DFT (PBEsol) predicts that Al3GaSc2N6 (C2/m) has a hole effective mass (harmonic mean over directions) of 0.516 m₀, a GH of 163.0 GPa, a Hill-averaged Young's modulus of 397.0 GPa, a highest Γ-point phonon frequency of the simulation cell of 695.9 1/cm and an energy of mixing ΔE_mix (reference states: ScAlN2 and GaAlN2, both in space group R-3m) of 5.501 meV per atom.

DFT (PBE) predicts that HfGeSi4N8 (R3m) has a hole effective mass (harmonic mean over directions) of 0.683 m₀.

DFT (PBEsol) gives RbCs3F4 (Pm-3m) (remark: doubtful) a hole effective mass (harmonic mean over directions) of 1.703 m₀.

DFT (r2SCAN) gives NaO3Br (P213) a hole effective mass (harmonic mean over directions) of 6.346 m₀.

LAK predicts that AlIn2ScO6 (R3) (remark: doubtful) has a hole effective mass (harmonic mean over directions) of 2.779 m₀.

DFT (PBE) gives GaAlIn4P4As2 (Cm) a hole effective mass (harmonic mean over directions) of 0.096 m₀ and an energy of mixing ΔE_mix (reference states: In2GaP2As and In2AlP2As, both in space group Cm) of -2.580 meV per atom.

DFT-LDA gives SiGeCO6 (P2) (remark: doubtful) a hole effective mass (harmonic mean over directions) of 1.621 m₀.

DFT (PBEsol) gives Ga3InS4 (Pm) a hole effective mass (harmonic mean over directions) of 0.617 m₀, a GH of 24.73 GPa, a Hill-averaged Young's modulus of 59.21 GPa, a highest Γ-point phonon frequency of the simulation cell of 373.1 1/cm, an energy of mixing ΔE_mix (reference states: InS and GaS, both in space group Pnnm) of 9.744 meV per atom and a Poisson's ratio (Voigt–Reuss–Hill average) of 0.197.

DFT (PBEsol) predicts that Rb2FCl (P4/mbm) (remark: doubtful) has a hole effective mass (harmonic mean over directions) of 1.433 m₀.

DFT-LDA predicts that Ga5P3As2 (R3m) has a hole effective mass (harmonic mean over directions) of 0.145 m₀.

DFT (PBE) gives Ge4TeS3 (R3m) (remark: doubtful) a hole effective mass (harmonic mean over directions) of 0.517 m₀.

PW91 predicts that InGa2AlO6 (R3) (remark: doubtful) has a hole effective mass (harmonic mean over directions) of 1.640 m₀.